| Crystal | Theory | r(Nb···H) of the scissile bond in the transition structure [Å] | abs(ν$_{imag}$) at the TS, rigid slab [1/cm] | q$_{ads}$(TS), net Bader charge [e] | E$_{ZPE}$(TS) − E$_{ZPE}$(IS) [eV] |
|---|---|---|---|---|---|
| the reaction NbH2(Cp)* → NbH(Cp)* + H* on Si-terminated NbSi2(10-12) | rev-vdW-DF2 | 2.45 | 289 | 0.04 | -0.04 |